Computed values

| crystal | symmetry | system | method | remark | result |
|---|---|---|---|---|---|
| M-terbium tantalate | - | vacancy on the Ta sublattice, in the growth environment that most promotes this defect | r²SCAN with HSE06 band edges | - | defect formation energy ΔHD,q (q = +3, EF = EV) 2.84 eV; defect formation energy ΔHD,q (q = +2, EF = EV) 2.82 eV; defect formation energy ΔHD,q (q = 0, EF = EV) 5.45 eV; defect formation energy ΔHD,q (q = -1, EF = EV) 7.48 eV; defect formation energy ΔHD,q (q = -2, EF = EV) 10.11 eV; defect formation energy ΔHD,q (q = -3, EF = EV) 12.80 eV |
| Ag2GaBO4 | I-4, #82 | vacancy on the O sublattice, host decomposition products as atomic reservoirs | r²SCAN with HSE06 band edges | further charges may be stable | defect formation energy ΔHD,q (q = +2, EF = EV) -0.16 eV; defect formation energy ΔHD,q (q = +1, EF = EV) 1.36 eV; defect formation energy ΔHD,q (q = 0, EF = EV) 2.46 eV |
| HgBeSe2 | Pna21, #33 | vacancy on the Hg sublattice | r²SCAN with HSE06 band edges | further charges may be stable | number of unpaired spins in charge state +2 0.00; number of unpaired spins in charge state 0 0.00; number of unpaired spins in charge state -1 1; number of unpaired spins in charge state -2 0.00 |
| TiNb4In(110) surface | Cmmm, #65 | top layer half a plane of In, then Nb | DFT (r2SCAN) | - | shift of the outer In atoms toward the vacuum, relative to the slab midplane -0.01 Å |